With r²SCAN+U shifted to the HSE06 gap, we obtain for Rb2LiVF6 (Fm-3m, #225) a direct optical absorption onset E_onset at 10 μm⁻¹ of 7.37 eV, an absorption coefficient at 589 nm from direct transitions of 0.00 per μm and an ideal solar cell efficiency for a 0.5 μm thick absorber with direct absorption only of 0.3 %.
With r²SCAN+U shifted to the HSE06 gap, we obtain for CoAl2O4 spinel a direct optical absorption onset E_onset at 10 μm⁻¹ of 5.56 eV, an absorption coefficient at 589 nm from direct transitions of 0.00 per μm and an ideal solar cell efficiency for a 0.5 μm thick absorber with direct absorption only of 0.0 %.
With r²SCAN shifted to the HSE06 gap, we obtain for elpasolite K2NaCuF6 a direct optical absorption onset E_onset at 10 μm⁻¹ of 4.44 eV, an absorption coefficient at 589 nm from direct transitions of 0.00 per μm and an ideal solar cell efficiency for a 0.5 μm thick absorber with direct absorption only of 0.0 %.
Calculations on FrMgPO4·6H2O (F-43m, #216) with r²SCAN shifted to the HSE06 gap yield a direct optical absorption onset E_onset at 10 μm⁻¹ of 8.04 eV, an absorption coefficient at 589 nm from direct transitions of 0.00 per μm and an ideal solar cell efficiency for a 0.5 μm thick absorber with direct absorption only of 0.0 %.
Calculations on Cd2Nb2O7 (Fd-3m) with r²SCAN shifted to the HSE06 gap yield a direct optical absorption onset E_onset at 10 μm⁻¹ of 4.72 eV, an absorption coefficient at 589 nm from direct transitions of 0.00 per μm and an ideal solar cell efficiency for a 0.5 μm thick absorber with direct absorption only of 0.0 %.
Calculations on Na6VBr8 (Fm-3m, #225) with r²SCAN+U+rVV10 shifted to the HSE06 gap yield a direct optical absorption onset E_onset at 10 μm⁻¹ of 6.17 eV, an absorption coefficient at 589 nm from direct transitions of 0.00 per μm and an ideal solar cell efficiency for a 0.5 μm thick absorber with direct absorption only of 0.0 %.
With r²SCAN shifted to the HSE06 gap, we obtain for CsPdF3 (Pm-3m, #221) a direct optical absorption onset E_onset at 10 μm⁻¹ of 4.06 eV, an absorption coefficient at 589 nm from direct transitions of 0.00 per μm and an ideal solar cell efficiency for a 0.5 μm thick absorber with direct absorption only of 0.0 %.
Calculations on NaTl2RhCl6 (Fm-3m) with r²SCAN+rVV10 shifted to the HSE06 gap yield a direct optical absorption onset E_onset at 10 μm⁻¹ of 4.48 eV, an absorption coefficient at 589 nm from direct transitions of 0.00 per μm and an ideal solar cell efficiency for a 0.5 μm thick absorber with direct absorption only of 2.0 %.